DFT results

Crystal; Symmetry; Case; Theory; Result
Y3AuZn2; P-3m1; Ag substituting for Au, 1 in 6; DFT-r2SCAN; "a 5.053 Å; lattice parameter c 6.195 Å; average distance from the dopant site to its 8 nearest neighbors 3.119 Å; volumetric strain based on volume per atom 0.234 %"
cubic LaNiBi; F4̄3m; neutral nickel on the bismuth site, 24-atom cell; DFT-r2SCAN; "average outward relaxation of the first-neighbor shell around the defect 0.126 Å; largest displacement of a host atom 0.126 Å"